First-principles data

| crystal | system | method | remark | result |
|---|---|---|---|---|
| MnP-type NiSi with Cu substituted on Si sites at the (111) twin boundary | substituting for Si 1.6 Å from the boundary plane, one solute atom per 1.14 nm² | DFT (r2SCAN) | not checked against measurements | segregation energy from a substitutional site in bulk NiSi (negative if bound) 0.32 eV |
| C in place of Si at the Pnma NiSi(010)–2L graphene coincidence interface | one solute atom per 1.13 nm², matched at 4:21 surface cells, rotated by 12.6°, graphene strained by 2.4% and 1% | r²SCAN+rVV10 | not checked against measurements; an idealized interface, with no sites tried inside the graphene; a lower, rearranged form isn't counted; the solute relaxes over 1 Å off that site | segregation energy from a substitutional site in bulk NiSi (negative if bound) (most stable site) -1.54 eV |